compound  system  method  remark  U_eff = E(q+1) + E(q−1) − 2E(q) at q = 0 [eV]
interstitial O near the interface of amorphous HfO2 on amorphous InGaZnO4  0.7 Å into the amorphous InGaZnO4 from interface 1, bonded to 1 In + 1 O at charge +1, bonded to 1 Ga + 1 In + 1 Zn at charge -2  TASK  one site in one model; the defect moves or rebonds away from this site; its depth differs with its charge; the same calculation in HSE06 missed its lab check  1.50